r2SCAN ΔSCF on r2SCAN+rVV10 geometries predicts that a surface N atom (bonded to H and Si, and to Si of the adsorbate; donating an H bond to N; level with the adsorbate-free surface's top heavy atom) beside the adsorbed product of the step N-H* + SiMe2(NMe2)2 → N-SiMe2(NMe2)* + HNMe2 on β-Si3N4(0001) with 6.0 NH2 and 6.0 NH per nm² (coverage 0.67 per nm²) (remark: its lab check passed, but had no case like this; the product may have lower forms) has a BE(N 1s) relative to E_vac of the surface prior to adsorption (single-line experimental calibration) of 401.14 eV, a N 1s BE shift from the substrate signal of 0.72 eV, an initial-state contribution to the N 1s core-level shift relative to the substrate peak of 0.31 eV and a final-state contribution to the N 1s core-level shift relative to the substrate peak of 0.41 eV. PBEsol ΔSCF on r2SCAN+rVV10 geometries predicts that an N atom (in C6H20HfN3O3Zr; bonded to 2 C and Hf; accepting an H bond from O; one of 3 alike) of the adsorbed product of the step Zr-O-H* + Hf(NMe2)4 → Zr-O-Hf(NMe2)3* + HNMe2 (earlier: ZrCl4 binds at O-H and loses Cl as HCl, then H2O replaces the grafted group's Cl with OH, releasing HCl (three times)) on α-cristobalite SiO₂(101) with 4.9 Q³ silanols/nm² (surface coverage 0.61 nm⁻²) (remark: its lab check passed, but had no case like this; the product may have lower forms) has a BE(N 1s) relative to E_vac of the surface prior to adsorption (single-line experimental calibration) of 403.16 eV.